When the (0001) facet of TiHf2N (space group #194) is calculated with the study of adsorption in HSE06+D4 (starting from r²SCAN's structures), the O adsorption energy (HSE06+D4) is -4.336 eV.
We ran the study of adsorption in HSE06+D4 (starting from r²SCAN+rVV10's structures) on the (100) facet of SnCdCu2Se2S2 (space group #5) (slab: large) and found that its O adsorption energy (HSE06+D4) is 2.53 eV, its S adsorption energy (HSE06+D4) is 1.11 eV and its E_ads(O) − E_ads(S) (HSE06+D4) is 1.426 eV.